DFT results

harmonic transition-state theory on r²SCAN+rVV10//rev-vdW-DF2 gives the SiH(a) → H(a) + Si(a) dissociation step on the Ru(0001) facet (remark: the same calculation in rev-vdW-DF2 missed its lab check on barriers) a log10 k_f(200 °C) in s⁻¹ of 12.4, a log10 k_f(300 °C) in s⁻¹ of 12.5, a log10 k_f(400 °C) in s⁻¹ of 12.6 and a log10 k_b (s⁻¹ per site, unit coverages) at 300 °C of 10.3.

harmonic transition-state theory on rev-vdW-DF2 predicts that the bond scission of adsorbed Mo(C2H5)F3 that gives Mo(C2H5)F2* and F* on molybdenum (110) (remark: this method missed its lab check on barriers; the saddle has no imaginary mode on a rigid slab) has a log10 k_f(200 °C) in s⁻¹ of 8.7, a log10 k_f(300 °C) in s⁻¹ of 9.5, a log10 k_f(400 °C) in s⁻¹ of 10.1 and a log10 k_b (s⁻¹ per site, unit coverages) at 300 °C of 8.6.

harmonic transition-state theory on optB88-vdW//rev-vdW-DF2 predicts that the reaction CF3C(O)2CC(CF3)O* → CF3C(O)CC(CF3)O* + O* on Rh(211) (remark: the same calculation in rev-vdW-DF2 missed its lab check on barriers) has a log10 k_f(200 °C) in s⁻¹ of 9.3, a log10 k_f(300 °C) in s⁻¹ of 10.0, a log10 k_f(400 °C) in s⁻¹ of 10.5 and a log10 k_b (s⁻¹ per site, unit coverages) at 300 °C of 3.8.